bare monoclinic ZrO2(001), surface Zr atom (bonded to 4 O, and to O of the adsorbate; 0.8 Å below the adsorbate-free surface's top heavy atom) beside reacted EtOH (split into C2H5O (on Zr) and H (on O)), coverage 0.93 per nm²; HSE06 ΔSCF on r²SCAN+rVV10 geometries (remark: its lab check passed, but had no case like this; the surface is metastable, as it has a lower form; its calibration, in a metal, may not carry over; other products may be lower; less sure for a transition metal in a compound); Zr 3d5/2 BE (vs. E_vac of the adsorbate-free surface, one-point calibration to experiment): 186.93 eV